First-principles data

compound  space group  case  method  remark  surface energy [J/m²]
HfZrTiN3  P3m1  (11-20) surface, 6.3 Å film  optB88-vdW  doubtful: it includes the strain energy of another functional's geometry  2.99